DFT results

We ran r²SCAN on HSE06 geometries on an iron dopant on an aluminum site in alpha-Al<sub>2</sub>O<sub>3</sub> (charge +1, spin 1, about C1 symmetry, nucleus: O with 1 Fe at 1.87 Å and 3 Al at 1.88 to 2.03 Å, 1.87 Å from the atom with the most spin, the higher in isotropic coupling's size of 2 such) and found that its ¹⁷O C<sub>Q</sub> is -4.58 MHz and its site spin magnetisation (Voronoi-cell integration) is 0.024 electrons. We ran r²SCAN on HSE06 geometries on an oxygen-site vacancy paired with an oxygen-site vacancy in monoclinic HfO<sub>2</sub> (P2<sub>1</sub>/c) (charge -3, spin 1/2, on the O site with 4 Hf at a mean 2.20 Å and the O site with 4 Hf at a mean 2.20 Å, about Ci symmetry, nucleus: O with 3 Hf at 1.99 to 2.38 Å, 4.67 Å from the atom with the most spin, mean of 2 alike) and found that its ¹⁷O C<sub>Q</sub> is -0.44 MHz and its site spin magnetisation (Voronoi-cell integration) is 0.004 electrons. When As on Si's site next to P on Si's site in α-quartz SiO2 (P3221) (charge -1, spin 1/2, about C1 symmetry, nucleus: O with 1 Si at 1.58 Å and 1 As at 2.07 Å, 2.07 Å from the atom with the most spin) is calculated with DD-PBE0 on HSE06 geometries (remark: this charge is never the stable one; the sign means little, as η is near 1), the ¹⁷O C<sub>Q</sub> is 2.65 MHz.